First-principles data

Formula  Symmetry  Case  Functional  Remark  Result
amorphous In-Ga-Zn oxide (In:Ga:Zn = 1:1:4)  -  O atom (bonded to 1 Ga and 2 Zn; 3.29 Å from the defect) at an O vacancy holding one H (charge +1; as H on metal; the missing O was bonded to 1 Ga and 2 Zn; nearest metals Zn at 1.9 Å, Ga at 1.9 Å, Zn at 2.3 Å, Zn at 3.5 Å and In at 3.6 Å)  LAK on r²SCAN geometries  such values missed their lab check; a learned potential made the glass  ¹⁷O QCC (C_Q) 5.41 MHz
gas-phase electron-impact dissociative ionization e + TaCl₅(AsH₃) → TaCl₄(AsH₃)⁺ + Cl + 2e  -  -  PBE0-D3(BJ)//ωB97X-D3(BJ)  not checked against measurements  thermochemical reaction threshold ΔE(0 K) 10.45 eV
amorphous mixed oxide of indium, gallium and zinc in the atomic proportions 1:2:1  -  Zn atom (neighbours O at 1.94, 1.96 and 2.24 Å; H at 1.59 Å; nearest metal Ga at 2.91 Å; 1.59 Å from the defect) at interstitial H (charge -1; as H on metal; nearest metals Zn at 1.6 Å, Ga at 1.8 Å, In at 3.1 Å, Ga at 3.2 Å and Ga at 3.2 Å)  r²SCAN  such values missed their lab check; a learned potential made the glass; usually not the lowest form at this charge  nuclear quadrupole coupling constant C_Q of ⁶⁷Zn 36.1 MHz; η_Q 0.29
the gas-phase abstraction SiH2I2 + CH3 → SiHI2 + CH4  -  -  CCSD(T)//ωB97X-D3(BJ)  the same calculation in ωB97M-V missed its lab check on activation energies; its basis overbinds saddles with such heavy atoms, so the barrier is probably too low  activation enthalpy at 298 K relative to the separated reactants on the doublet surface 20.9 kJ mol⁻¹
superlattice of alternating rutile TiO₂ and GeO₂ layers in the (100) orientation  -  1 and 1 cation planes in turn, stress-free, space group Cmmm, the ideal rutile cell's axes  GGA-PBEsol  the same calculation in PBEsol on the r2SCAN+rVV10 structure missed its lab check  optical relative permittivity parallel to a 5.53; high-frequency dielectric constant along b 5.53; electronic (ion-clamped) permittivity along c 6.78
3C-SiC  F-43m  Cr on C's site, charge +1, 3 unpaired electrons, Cr relaxed off the site, like an interstitial beside a vacancy, no free-carrier scattering, 1e20 defects/cm³, 300 K, relaxation-time approximation  HSE06 (partly with r²SCAN force constants) + T-matrix and Boltzmann transport  the same calculation in r2SCAN missed its lab check on dopants that give free carriers; the defect's scattering is probably a little low; leaves out scattering by the defect's spin or reorientation; may not be converged in the phonon mesh  frequency below which phonons carry 50% of the heat 1.9 THz; phonon mean free path (MFP) at which cumulative κ reaches 50% of the total 3900 nm
amorphous InGaZnO₄ surface bearing 6.9 OH groups per nm²  -  reaction O-H* + O-SiH(NMe2)2* → (O)2SiH(NMe2)* + HNMe2 (later ligand exchange; following O-H* + SiH(NMe2)3 → O-SiH(NMe2)2* + HNMe2; the grafted Si is bonded to one O of the surface), 1.16 nm² cell  RPBE//r²SCAN+rVV10  not checked against measurements; one patch of a glass that a learned potential made  overall reaction energy to separated products, best site found -0.73 eV
gas-phase dissociation InMe2(GeH3) → InMe2 + GeH3  -  -  ωB97M-V//ωB97X-D3(BJ)  not checked against measurements  BDE(0 K) 2.61 eV
V_O + NH complex near the a-HfO₂/a-In₂O₃ interface  -  5.4 Å into the amorphous HfO2 from interface 1  HSE06  one site in one model; the passivant doesn't stay bonded at the defect; a nearby site is lower; a lower state of another sort isn't counted; includes a wider rearrangement of the stack; this method missed its lab check  (+4/+2) charge transition level above the VBM of amorphous In₂O₃ 1.39 eV; (+2/0) charge transition level above the VBM of amorphous In₂O₃ 1.50 eV
cyclo[CH(SiCl₃)CHCHCHCH] adsorbed on the mixed Ru/Si-terminated (110) surface of CsCl-type RuSi  -  -  optB88-vdW//rev-vdW-DF2  the same calculation in rev-vdW-DF2 missed its lab check  ΔE_ads (negative for stable adsorption) -1.36 eV; ΔE_form (ref. HCl(g), SiH₄(g), CH₄(g), H₂(g)) 1.96 eV
Si  Fd3̄m, No. 227  Mo interstitial at the 30° Shockley partial dislocation, Burgers vector 1/6⟨112⟩, line along ⟨110⟩, glide plane (111), core structure: glide set, with its core atoms paired along the line, one defect per 15.4 Å of line  HSE06 on r²SCAN geometries  not checked against measurements  stable q (core site, E_F − E_V = E_g/2) 0.00 e; equilibrium charge state q in the bulk for E_F = E_VBM + E_g/2 0.00 e; charge transition level ε(+1/0) at the dislocation core, relative to the bulk VBM 0.41 eV; bulk defect level (+1/0) above E_v 0.31 eV
fluorite-type CoSi₂  Fm3̄m, No. 225  Ge replacing Co  RPBE  not checked against measurements  isotropic elastic dipole (positive for lattice expansion) 12.2 eV
Rh  Fm3̄m, No. 225  free-standing (100) slab, 0.76 nm thick,, 4 atomic layers, with 6.9 O atoms/nm² adsorbed in an ordered layer on the top face, 300 K, current along [001]  PBEsol on rescaled r²SCAN geometries  not checked against measurements  width-normalised ballistic conductance for a chemical potential shift of -0.2 eV 14.8 G₀/nm; width-normalised ballistic conductance for a chemical potential shift of -0.1 eV 13.7 G₀/nm; width-normalised ballistic conductance for a chemical potential shift of +0.1 eV 15.3 G₀/nm; width-normalised ballistic conductance for a chemical potential shift of +0.2 eV 13.4 G₀/nm
a-SiO₂ with an OH site density of 4.1 sites/nm²  -  reaction [C6H4N3]* + RuO4 → [C6H4N3]O2RuO2* at a full inhibitor layer of benzotriazole (bound by benzotriazole + OH* → C6H4N3* + H2O; 2.1 per nm²), less one molecule per cell,, 1.45 nm² cell  optB88-vdW//r²SCAN+rVV10  not checked against measurements; one patch of a glass that a learned potential made; the reference layer relaxed to a lower form; the slab has a lower form  energy change of reaction from isolated reactants to adsorbed products -0.69 eV
amorphous In-Ga-Zn oxide (In:Ga:Zn = 1:3:2)  -  O atom (bonded to 3 Ga and 1 Zn at 1.89 to 2.08 Å), defect-free, quenched sample 3  HSE06 on r²SCAN geometries  such values missed their lab check; a learned potential made the glass  ¹⁷O QCC (C_Q) 1.69 MHz
CHOH* → HCO* + H* on the Al-terminated Al₃Ta(110) surface  -  -  r²SCAN+rVV10//rev-vdW-DF2  not checked against measurements  Δ_rE for separately adsorbed species -0.13 eV